Calculations on Cd₂BaP₂ (space group P-3m1) with PBEsol yield a formation energy from the elements of -0.6 eV atom⁻¹. Calculations on Ga₃As₂Bi (space group I-4m2) with LDA yield a V/N of 25 Å^3/atom. With SCAN, we obtain for PbZrSr₂O₆ (space group P4/mmm) (remark: doubtful: it includes the strain energy of another functional's geometry) a formation energy from the elements of -2.7 eV atom⁻¹. With PW91, we obtain for Sn₂CGe (space group P3m1) (remark: doubtful: it includes the strain energy of another functional's geometry) a formation energy from the elements of 0.6 eV atom⁻¹.